Computed values

DFT-r2SCAN predicts that orthorhombic Ga3PSe3 (No. 31) has an electron density of states mass of 0.20 m_e, an effective density of conduction states at 300 K of 2.2e+18 per cm³, a distance to the next conduction band of 0.37 eV, a hole mass of 0.87 m_e, a hole density of states mass of 1.8 m_e and an effective density of valence states at 300 K of 5.8e+19 per cm³.
DFT-r2SCAN predicts that BaPt2InSn (P21/m) has a bulk modulus of 86 GPa.
DFT-r2SCAN predicts that tetragonal La5Sc4Sn4 (No. 87) has a volume of 30.6 Å³/atom.
r²SCAN+rVV10 shifted to the HSE06 gap predicts that monoclinic C7H5N3S2 (No. 14) has a refractive index at long wavelengths of 2.01, an electronic permittivity of 4.03, a refractive index at 589 nm of 2.15, a birefringence at long wavelengths of 0.579, a birefringence at 589 nm of 0.752 and a Abbe number of 6.8.
DFT-r2SCAN predicts that monoclinic Y3ScMg6 (No. 11) has an elastic constant (C44) of 23.0 GPa, an elastic constant (C55) of 20.9 GPa, an elastic constant (C66) of 34.0 GPa, an elastic constant (C15) of -16.3 GPa, an elastic constant (C25) of 17.1 GPa and an elastic constant (C35) of 1.8 GPa.
DFT-HSE06 gives γ-NiB4O7 a calculated band gap of 5.10 eV.
DFT-r2SCAN predicts that orthorhombic Sc2CoB6 (No. 55) has a nearest neighbours (B–B) of 1.68 Å, a nearest neighbours (Co–B) of 2.20 Å and a nearest neighbours (Sc–B) of 2.43 Å.
r²SCAN+rVV10 shifted to the HSE06 gap gives monoclinic BaLaBr5 (No. 15) a refractive index at 589 nm (at 41° from c) of 1.98, a refractive index at 589 nm (along b) of 2.03 and a refractive index at 589 nm (at 44° from a) of 2.04.
r²SCAN+rVV10 predicts that monoclinic Ni2VTeSe2 (No. 11) (remark: metallic, and in good metals electrons carry most of the heat) has a bulk over shear modulus of 1.63, a longitudinal sound speed of 3.05 km/s, a transverse sound speed of 1.77 km/s, a mean sound speed of 1.97 km/s, a Debye temperature of 215 K and a minimum lattice thermal conductivity of 0.50 W/(m K).
DFT-r2SCAN gives monoclinic NiPd2Se4 (No. 12) a unscreened plasma energy of free electrons of 3.95 eV, a least unscreened plasma energy over polarisations of 3.40 eV, a lowest plasmon of 19.98 eV, a plasmonic quality −ε1/ε2 at 633 nm of 0.80, a sunlight absorbed by an opaque piece of 30 % and a daylight through a 10 nm film of 31 %.
r²SCAN+rVV10 predicts that monoclinic Ba2GaBiO (No. 11) has an electrons per atom (filled shells, Bi 6s) of 1.7, a band centre from the valence band top (filled shells, Bi 6s) of -10.47 eV, an electrons per atom (filled shells, Bi 6p) of 4.2, a band centre from the valence band top (filled shells, Bi 6p) of -1.79 eV, an electrons per atom (filled shells, O 2p) of 5.1 and a band centre from the valence band top (filled shells, O 2p) of -4.00 eV.
DFT-r2SCAN predicts that orthorhombic La3Ga3Si2 (No. 63) has a reflectance (450 nm) of 47 %, a reflectance (550 nm) of 45 %, a reflectance (633 nm) of 50 % and a reflectance (650 nm) of 50 %.